Calculated properties

formula  symmetry  case  method  remark  lowest zone-centre optic mode frequency (negative when imaginary) [cm^-1]
Ti6Nb3NiPd2  Cmmm  +3.38% shear strain between [100] and [001]  PET-OMat-S (machine-learned potential)  -  64.47
LuHfGe4  Pm  -  PBEsol  doubtful: it relaxed to a cell whose proportions differ from the given one's by over 8%  88.89
Zr8AgAuIn2  C2/m  +3% biaxial strain in the (001) plane, other dimensions held  PET-MAD-S 1.6 (machine-learned potential)  -  45.11
CuSnSeS2  C2/m  -  r²SCAN+rVV10  -  41.82